Ir2AuTe4 (space group Fd-3m), I substituting for Te, 1 in 32; r²SCAN+SOC (remark: doubtful: it includes the strain energy of another functional's geometry); ΔE_sub 0.64 eV
tetragonal B₂Nb₃ (space group P4/mbm, tetragonal), Ga-on-Nb substitution (12-fold site), substituted fraction x = 1/18; HSEsol; density of states within about 0.4 eV of the Fermi energy 0.264 states/eV per atom
orthorhombic SSe₅Zn₆ (space group Pmm2, orthorhombic), neutral Se vacancy (site 1 of 3), vs. pure elements, 24 atoms/cell; HSE; defect formation enthalpy ΔHf 3.92 eV
Sn5Se4 (space group P21/c), (010) surface, 11.4 Å film; GGA-PBEsol; average nearest-neighbor distance 2.686 Å; film thickness measured between the outermost atomic centers 9.907 Å; closest atom–atom distance 2.628 Å
monoclinic AgGe₂Sr₂ (space group C2/m, monoclinic), neutral Ag vacancy, 30-atom supercell; GGA-PBEsol; mean outward displacement of first-shell atoms from the defect site 0.098 Å; maximum atomic displacement in the host lattice 0.257 Å
WMoTe4 (space group Pmn21), sheet, 1 layer; rev-vdW-DF2; WF 4.67 eV
Pt3Al (space group Pm-3m); WC; density of states within about 0.4 eV of the Fermi energy 0.586 states/eV per atom
rhombohedral Se₈Sn₃Te (space group R-3m, rhombohedral), 2D sheet, 2 monolayers; LDA; valence band maximum below the vacuum level 5.80 eV
Fe5Co3PdNi (space group P4mm), (110) surface, 3.8 Å film; vdW-DF; density of states within about 0.2 eV of the Fermi energy 0.751 states/eV per atom; degree of spin polarisation around EF -65.16 %; max. atomic spin moment ms 2.965 μB
hexagonal ditungsten nitride (space group P6₃/mmc, hexagonal), neutral Xe interstitial, 24-atom supercell; HSE; density of states within about 0.4 eV of the Fermi energy 0.272 states/eV per atom
W2TiMoSi4 (space group Pmm2), neutral Ti vacancy (next to 6 Si, 2 Ti and 4 W), 32-atom cell, from the pure elements; PET-OMAD-S (machine-learned potential); defect formation enthalpy ΔHf 2.25 eV
Mg2C (space group Fm-3m), Ge substituting for Mg, 1 in 32; GGA-PBEsol (remark: doubtful: the moment doesn't fit the electron count, so bands are partly filled on this k-mesh); calculated maximum gap around the Fermi energy 0.638 eV; calculated ε(lowest unoccupied) − ε(highest occupied) 0.000 eV
monoclinic K₂Li₂O₄Rh (space group C2/m, monoclinic); optB86b-vdW; max. atomic spin moment ms 0.586 μB
tetragonal CeNiSb₂ (space group P4/nmm, tetragonal), neutral Ni vacancy, 32-atom supercell; r²SCAN; density of states within about 0.4 eV of the Fermi energy 1.865 states/eV per atom
tetragonal IrRh₈ (space group I4/mmm, tetragonal), neutral Ir on the Rh site (next to 2 Ir and 10 Rh), Ir-rich environment, 27 atoms per supercell; GGA-PBEsol; defect formation enthalpy ΔHf -0.07 eV
Rb2PdH2 (space group I4/mmm), (001) surface, 19.0 Å film; r²SCAN+rVV10+SOC; conduction band minimum below the vacuum level 0.51 eV
rhombohedral As₂Cu₃KRb₂ (space group R-3m, rhombohedral); r²SCAN; compression modulus 25 GPa
2H-vanadium disulfide (space group P6₃/mmc, hexagonal), Sc-on-vanadium substitution, substituted fraction x = 1/8; vdW-DF-C09 (remark: doubtful: it includes the strain energy of another functional's geometry); ΔE_sub -0.17 eV
orthorhombic HgS₃Zn₂ (space group Imm2, orthorhombic), (100) surface plane, 7.8 Å thick film; GGA-PBEsol; conduction band minimum below the vacuum level 4.23 eV
ilmenite-type zinc metastannate (space group R-3, rhombohedral), Sc-on-Zn substitution, substituted fraction x = 1/8; GGA-PBEsol; ΔE_sub -4.42 eV
rhombohedral CaHSbZn (space group R3m, rhombohedral); GGA-PBEsol; G_VRH 33.67 GPa; VRH-averaged elastic modulus E 81.44 GPa; C11 93.24 GPa; C12 31.10 GPa; C13 16.45 GPa
InGa4P2Sb3 (space group R3m), (11-20) surface, 6.3 Å film; GGA-PBEsol; γ_surf 0.60 J/m^2
tetragonal HfSeTa (space group P4/nmm, tetragonal), W-on-Ta substitution, substituted fraction x = 1/8; optB86b-vdW; density of states within about 0.4 eV of the Fermi energy 0.524 states/eV per atom
alpha-triphosphorus pentanitride (space group C2/c, monoclinic), C-on-N substitution (site 2 of 3), substituted fraction x = 1/20; HSE; calculated maximum gap around the Fermi energy 2.435 eV; calculated ε(lowest unoccupied) − ε(highest occupied) 2.167 eV; M_tot per cell 1 μB; max. atomic spin moment ms 0.409 μB; vs measured: P3N5 (amorphous): optical gap = 5.1 eV (film, approximate value)